DFT results

DFT (PBE) predicts that trigonal Gd₈O₈Se₃S (#164) has a formation energy of -3.09 eV/atom. SevenNet-0 (machine-learned potential) gives a sheet of Sn4S3O a formation energy of -0.60 eV/atom. DFT (PBE) gives orthorhombic TaNb₂C₃ (#71) a formation energy of -0.63 eV/atom. PBE+D3 predicts that orthorhombic Si₂CGe (#26) (remark: doubtful: it includes the strain energy of another functional's geometry) has a formation energy of 0.22 eV/atom.